First-principles data

compound; space group; system; functional; mean initial-state estimate of the Pd 3d5/2 binding energy [eV]; range of the initial-state estimates of Pd 3d5/2 over the sites [eV]
cubic AuPdLi2; Fm-3m, #225; element: Pd; r2SCAN, initial state alone; 335.03; 0.00